Simulation summary

Task: estimate the ωB97M-V/SMD//B3LYP-D4 result for the reaction in which aqueous H2O2 retains its O–O bond while splitting the Sn–N bond of a Sn(OH)3-NHSn(OH)3 cluster mimicking an oxidized tin nitride surface (3 additional explicit waters, etchant concentration 1 mol/L, via initial coordination of the entering group to the metal) (remark: this method missed its lab check; includes the metal's uptake of water; the metal may hold too few waters; forms with a further bridge, which can be much lower, were left out).
Answer: free energy of TS1 (Sn–O formation with H transfer) relative to the isolated reactants at 25 °C -74.1 kJ/mol, ΔG(INT) relative to isolated reactants (bond unbroken, new metal-bound group other than H₂O, T = 25 °C) -93.8 kJ/mol, Gibbs free energy ΔG at 25 °C of the second transition state, in which the Sn–N bond breaks and H is transferred, referenced to infinitely separated reactants -34.8 kJ/mol and G(product complex) − G(separated reactants) at 25 °C -105.6 kJ/mol